{"compound": "a single Al adatom on bare GaAs(110)", "system": "unreacted with the surface", "method": "rev-vdW-DF2", "remark": "the same calculation in r2SCAN+rVV10 missed its lab check", "binding energy against the free atom (positive if bound) [eV]": 2.16}
{"compound": "a single Sn adatom on monolayer WSe2", "system": "unreacted with the surface", "method": "r²SCAN+rVV10", "remark": "this method missed its lab check", "binding energy against the free atom (positive if bound) [eV]": 0.98}
{"compound": "isolated Pt adatom on H-covered Si(111) (H bound 1:1 to the top-layer Si atoms)", "system": "including any reaction with the surface", "method": "HSE06+D3(BJ)//r²SCAN+rVV10", "remark": "the same calculation in r2SCAN+rVV10 missed its lab check; it reacts with the surface, and a lower structure may well be missing", "binding energy against the free atom (positive if bound) [eV]": 4.29}
{"compound": "a single Co adatom on bare θ-TaN(0001), ending in Ta", "system": "unreacted with the surface", "method": "PBEsol", "remark": "the same calculation in r2SCAN+rVV10 missed its lab check", "binding energy against the free atom (positive if bound) [eV]": 5.67}
{"compound": "single Ru adatom on bare bixbyite In2O3(111)", "system": "including any reaction with the surface", "method": "HSE06+D3(BJ)//r²SCAN+rVV10", "remark": "the same calculation in r2SCAN+rVV10 missed its lab check; it reacts with the surface, and a lower structure may well be missing", "binding energy against the free atom (positive if bound) [eV]": 3.41}
{"compound": "a single Al adatom on bare α-Al2O3(0001)", "system": "unreacted with the surface", "method": "PBEsol", "remark": "the same calculation in r2SCAN+rVV10 missed its lab check", "binding energy against the free atom (positive if bound) [eV]": 2.74}
{"compound": "single Cu adatom on β-Si3N4(10-10) with 4.5 NH2 and 4.5 NH per nm²", "system": "unreacted with the surface", "method": "PBEsol", "remark": "the same calculation in r2SCAN+rVV10 missed its lab check; may include a change of the surface itself", "binding energy against the free atom (positive if bound) [eV]": 1.14}
{"compound": "single Nb atom adsorbed on clean TiN(100)", "system": "unreacted with the surface", "method": "RPBE", "remark": "the same calculation in r2SCAN+rVV10 missed its lab check", "binding energy against the free atom (positive if bound) [eV]": 2.84}
{"compound": "a single W adatom on monolayer h-BN", "system": "unreacted with the surface", "method": "r²SCAN+rVV10", "remark": "this method missed its lab check", "binding energy against the free atom (positive if bound) [eV]": 0.34}
{"compound": "single Cu atom adsorbed on clean RuO₂(110)", "system": "unreacted with the surface", "method": "RPBE", "remark": "the same calculation in r2SCAN+rVV10 missed its lab check; the slab's magnetism may be an artefact", "binding energy against the free atom (positive if bound) [eV]": 1.71}
{"compound": "one Co adatom on a bare (001)-oriented surface of the tetragonal W₂N polymorph with the β-Mo₂N crystal structure", "system": "including any reaction with the surface", "method": "PBEsol", "remark": "the same calculation in r2SCAN+rVV10 missed its lab check; it reacts with the surface, and a lower structure may well be missing; the surface is metastable, as it has a lower form", "binding energy against the free atom (positive if bound) [eV]": 5.99}
{"compound": "single Ru adatom on bare wurtzite ZnO(10-10)", "system": "unreacted with the surface", "method": "rev-vdW-DF2", "remark": "the same calculation in r2SCAN+rVV10 missed its lab check; rests on an intact structure that is metastable against reacting with the surface", "binding energy against the free atom (positive if bound) [eV]": 2.37}
{"compound": "individual Zn adatom on a bare (1̄11)-oriented monoclinic HfO₂ substrate", "system": "unreacted with the surface", "method": "PBEsol", "remark": "the same calculation in r2SCAN+rVV10 missed its lab check", "binding energy against the free atom (positive if bound) [eV]": 0.37}
{"compound": "a single Cu adatom on Mo(110), with half a layer of O in threefold hollows (2×1)", "system": "unreacted with the surface", "method": "PBEsol", "remark": "the same calculation in r2SCAN+rVV10 missed its lab check", "binding energy against the free atom (positive if bound) [eV]": 3.01}
{"compound": "single Sn atom adsorbed on clean GaN(101̄0)", "system": "unreacted with the surface", "method": "PBEsol", "remark": "the same calculation in r2SCAN+rVV10 missed its lab check; the program warned about an electronic state", "binding energy against the free atom (positive if bound) [eV]": 2.86}
{"compound": "single Al adatom on Ru(0001), with a quarter layer of O in hcp hollows (2×2)", "system": "unreacted with the surface", "method": "RPBE", "remark": "the same calculation in r2SCAN+rVV10 missed its lab check", "binding energy against the free atom (positive if bound) [eV]": 3.34}
{"compound": "single Sb adatom on a free monolayer of MoS2, with one top S in 16 missing", "system": "unreacted with the surface", "method": "rev-vdW-DF2", "remark": "the same calculation in r2SCAN+rVV10 missed its lab check", "binding energy against the free atom (positive if bound) [eV]": 3.36}
{"compound": "lone rhodium adatom on monolayer MoSe₂", "system": "unreacted with the surface", "method": "HSE06+D3(BJ)//r²SCAN+rVV10", "remark": "the same calculation in r2SCAN+rVV10 missed its lab check", "binding energy against the free atom (positive if bound) [eV]": 2.50}
{"compound": "a single Ag adatom on Cu(111)", "system": "unreacted with the surface", "method": "RPBE", "remark": "the same calculation in r2SCAN+rVV10 missed its lab check", "binding energy against the free atom (positive if bound) [eV]": 1.85}
{"compound": "single Rh adatom on bare C54-TiSi2(001)", "system": "including any reaction with the surface", "method": "r²SCAN+rVV10", "remark": "this method missed its lab check; may include a change of the surface itself; it reacts with the surface, and a lower structure may well be missing; the thin slab distorts; the surface is metastable, as it has a lower form", "binding energy against the free atom (positive if bound) [eV]": 7.08}
{"compound": "single Mo atom adsorbed on clean RuAl(110)", "system": "unreacted with the surface", "method": "r²SCAN+rVV10", "remark": "this method missed its lab check; the program warned about an electronic state; the slab's magnetism may be an artefact", "binding energy against the free atom (positive if bound) [eV]": 4.52}
{"compound": "a single Cu adatom on Ti(0001)", "system": "unreacted with the surface", "method": "r²SCAN+rVV10", "remark": "this method missed its lab check; the slab's magnetism may be an artefact", "binding energy against the free atom (positive if bound) [eV]": 3.61}
{"compound": "Pt on 1L 1T-HfS₂ (one adsorbed atom)", "system": "including any reaction with the surface", "method": "HSE06+D3(BJ)//r²SCAN+rVV10", "remark": "the same calculation in r2SCAN+rVV10 missed its lab check; it reacts with the surface, and a lower structure may well be missing", "binding energy against the free atom (positive if bound) [eV]": 4.47}
{"compound": "single Ir adatom on the Pt(111) surface", "system": "unreacted with the surface", "method": "PBEsol", "remark": "the same calculation in r2SCAN+rVV10 missed its lab check", "binding energy against the free atom (positive if bound) [eV]": 5.58}